{"formula": "LiBi3O3SICl", "sg": "P21/m", "case": "(115) surface", "xc": "r²SCAN+rVV10", "surface energy [J/m²]": 0.52}